HSE predicts that a carbon-for-nitrogen substitution neighboring a beryllium-for-boron substitution in h-BN (P6_3/mmc) (at the measured lattice, charge 0, spin 1, about C2v symmetry, nucleus: N with 2 B at 1.41 to 1.42 Å and 1 Be at 1.51 Å, 2.75 Å from the atom with the most spin, mean of 2 alike) (remark: the ground state is unsure) has a ¹⁴N Fermi contact hyperfine constant of 3.51 MHz, a nitrogen-14 anisotropic hyperfine parameter (A∥ − a)/2 of 1.24 MHz, a ¹⁴N NQCC of -1.70 MHz, an electric field gradient asymmetry parameter of 0.07, a N↑ − N↓ in the atom's Voronoi cell of 0.041 electrons and a PAW-sphere s spin population of the atom of 0.003 electrons.
HSE gives a lithium-for-aluminum substitution neighboring a boron-for-aluminum substitution in wurtzite AlN (P6_3mc) (charge 0, spin 1, about C1 symmetry, nucleus: N with 1 B at 1.61 Å, 2 Al at 1.96 to 1.98 Å and 1 Li at 2.33 Å, with the most spin) a ¹⁴N Fermi contact hyperfine constant of 13.1 MHz, a nitrogen-14 anisotropic hyperfine parameter (A∥ − a)/2 of 18.1 MHz, a ¹⁴N NQCC of 4.86 MHz, an electric field gradient asymmetry parameter of 0.43, a N↑ − N↓ in the atom's Voronoi cell of 0.767 electrons and a PAW-sphere s spin population of the atom of 0.019 electrons.